Calculated properties

Formula  Symmetry  System  Method  Result  experiment
AlScYN₃  P3m1  -  DFT (PBEsol)  C33 428.9 GPa; C44 124.9 GPa; ν_H 0.248; polycrystalline longitudinal sound velocity 8.569 km/s; shear sound speed (polycrystalline) 4.958 km/s; Debye temperature from elastic constants 731.4 K  -
SnSSe  P3m1  on the lattice of GeSSe  optB88-vdW  C33 75.16 GPa; C44 13.99 GPa  -
molybdenum diboride (MoB₂)  P6₃/mmc  -  r2SCAN meta-GGA  C33 889.2 GPa; C44 254.8 GPa; melting temperature T_m 1908 K; ν_H 0.185; polycrystalline longitudinal sound velocity 9.426 km/s; shear sound speed (polycrystalline) 5.858 km/s  MoB2 (hexagonal, P6/mmm): melting point = 2375 °C
PbLa₂  P6₃/mmc  -  DFT (PBE)  C33 77.93 GPa; C44 19.73 GPa  -
ThCr2Si2-type Cu₂BaS₂  -  -  AM05  C33 122.4 GPa; C44 33.39 GPa; ν_H 0.285; polycrystalline longitudinal sound velocity 4.623 km/s; shear sound speed (polycrystalline) 2.536 km/s; Debye temperature from elastic constants 317.6 K  -
Pb₃Si  P6₃mc  -  DFT (PBE)  C33 47.50 GPa; C44 9.15 GPa; ν_H 0.362; polycrystalline longitudinal sound velocity 2.446 km/s; shear sound speed (polycrystalline) 1.136 km/s; Debye temperature from elastic constants 113.5 K  -
Sr2HfNbO6  P4/mmm  -  DFT (PBE)  C33 325.3 GPa; C44 65.91 GPa; ν_H 0.278; polycrystalline longitudinal sound velocity 6.568 km/s; shear sound speed (polycrystalline) 3.643 km/s; Debye temperature from elastic constants 503.0 K  -
B₃AlP₄  P4̄m2  -  DFT (PBEsol)  C33 288.2 GPa; C44 111.8 GPa; ν_H 0.200; empirical-model Hv 15.85 GPa; polycrystalline longitudinal sound velocity 9.967 km/s; shear sound speed (polycrystalline) 6.102 km/s  -
LaH₂F  P6/mmm  -  DFT (PBEsol)  C33 241.2 GPa; C44 3.87 GPa  -
ZnCaRb₂F₆  P4/mmm  -  DFT (PBEsol)  C33 124.1 GPa; C44 25.00 GPa  -
SrPbGe₂O₆  P4/mmm  -  r2SCAN meta-GGA  C33 315.5 GPa; C44 159.6 GPa  -
CuNaS  P4/nmm  -  DFT-LDA  C33 96.49 GPa; C44 30.37 GPa; ν_H 0.285; polycrystalline longitudinal sound velocity 4.975 km/s; shear sound speed (polycrystalline) 2.729 km/s; Debye temperature from elastic constants 362.3 K  -